| crystal | space group | functional | result |
|---|---|---|---|
| monoclinic Ru2GeP | P2_1/c | r²SCAN | imaginary part of the interband dielectric function at 0.5 eV 16; imaginary part of the interband dielectric function at 0.75 eV 26; imaginary part of the interband dielectric function at 1 eV 28; imaginary part of the interband dielectric function at 1.25 eV 23; imaginary part of the interband dielectric function at 1.5 eV 16; imaginary part of the interband dielectric function at 2 eV 15 |
| La2Ag3ZnSn4 | P-4m2 | r²SCAN | imaginary part of the interband dielectric function at 3 eV 15; imaginary part of the interband dielectric function at 5 eV 5.9 |
| tetragonal Y5NiZn4 | P4/mmm | r²SCAN | imaginary part of the interband dielectric function at 0.5 eV 50; imaginary part of the interband dielectric function at 0.75 eV 30; imaginary part of the interband dielectric function at 1 eV 24; imaginary part of the interband dielectric function at 1.25 eV 14; imaginary part of the interband dielectric function at 1.5 eV 14; imaginary part of the interband dielectric function at 2 eV 14 |
| tetragonal La5NSe4 | I4/mmm | r²SCAN+rVV10 | imaginary part of the interband dielectric function at 0.5 eV 24; imaginary part of the interband dielectric function at 0.75 eV 14; imaginary part of the interband dielectric function at 1 eV 13; imaginary part of the interband dielectric function at 1.25 eV 5.6; imaginary part of the interband dielectric function at 1.5 eV 2.8; imaginary part of the interband dielectric function at 2 eV 1.7 |
| rhombohedral Ti7Al6 | R-3m | r²SCAN | imaginary part of the interband dielectric function at 0.5 eV 57; imaginary part of the interband dielectric function at 0.75 eV 46; imaginary part of the interband dielectric function at 1 eV 47; imaginary part of the interband dielectric function at 1.25 eV 43; imaginary part of the interband dielectric function at 1.5 eV 31; imaginary part of the interband dielectric function at 2 eV 22 |
| tetragonal La3Nb2P2N4 | I4/mmm | r²SCAN | imaginary part of the interband dielectric function at 3 eV 12; imaginary part of the interband dielectric function at 5 eV 6.6 |
| rhombohedral PtB | R-3m | r²SCAN | imaginary part of the interband dielectric function at 3 eV 11; imaginary part of the interband dielectric function at 5 eV 12 |
| orthorhombic Fe3Co3Ga2 | Pmmm | r²SCAN | imaginary part of the interband dielectric function at 0.5 eV 41; imaginary part of the interband dielectric function at 0.75 eV 52; imaginary part of the interband dielectric function at 1 eV 45; imaginary part of the interband dielectric function at 1.25 eV 24; imaginary part of the interband dielectric function at 1.5 eV 22; imaginary part of the interband dielectric function at 2 eV 21 |
| Ni2PdSn4 | R-3m | r²SCAN | imaginary part of the interband dielectric function at 3 eV 14; imaginary part of the interband dielectric function at 5 eV 7.8 |
| monoclinic Ca3Pt4Zn7 | C2/m | r²SCAN | imaginary part of the interband dielectric function at 3 eV 8.7; imaginary part of the interband dielectric function at 5 eV 4.3 |
| orthorhombic VCoB2 | Pnma | r²SCAN | imaginary part of the interband dielectric function at 3 eV 16; imaginary part of the interband dielectric function at 5 eV 9.1 |
| hexagonal CaNi3B2 | P6_422 | r²SCAN | imaginary part of the interband dielectric function at 3 eV 9.4; imaginary part of the interband dielectric function at 5 eV 8.0 |
| CrMn | Pm-3m | r²SCAN | imaginary part of the interband dielectric function at 3 eV 16; imaginary part of the interband dielectric function at 5 eV 11 |
| hexagonal CsV3F9 | P6/mmm | r²SCAN+U | imaginary part of the interband dielectric function at 3 eV 0.01; imaginary part of the interband dielectric function at 5 eV 0.11 |
| orthorhombic Nb12Ge3As | Pmmm | r²SCAN | imaginary part of the interband dielectric function at 0.5 eV 81; imaginary part of the interband dielectric function at 0.75 eV 54; imaginary part of the interband dielectric function at 1 eV 42; imaginary part of the interband dielectric function at 1.25 eV 42; imaginary part of the interband dielectric function at 1.5 eV 41; imaginary part of the interband dielectric function at 2 eV 27 |
| monoclinic PdCuAg4 | C2/m | r²SCAN | imaginary part of the interband dielectric function at 3 eV 7.0; imaginary part of the interband dielectric function at 5 eV 4.0 |